DFT results

r2SCAN+D3(BJ) gives TiSn2PtSe8 (space group P2/m, monoclinic) a volume of 24.4 Å³/atom.
DFT (PBEsol) predicts that Ir8Li3CuGe4 (space group I4/mmm) has a bulk modulus of 206 GPa.
r2SCAN+D3(BJ) gives Mo2NbSnS8 (space group Amm2, orthorhombic) (-2.4% uniaxial deformation along [001], cell otherwise fixed) a density of states within about 0.4 eV of the Fermi level of 0.361 states/eV per atom, an energy relative to the unstrained cell of 5.146 meV/atom and a uniaxial stress, positive in tension of -3.650 GPa.
As measured, YNbO4 (C2/c) at ambient pressure has a band gap of 4.1 eV. HSE06 hybrid DFT gives tetragonal yttrium orthoniobate (pressurized to 3 GPa) a theoretical smallest direct gap of 5.763 eV.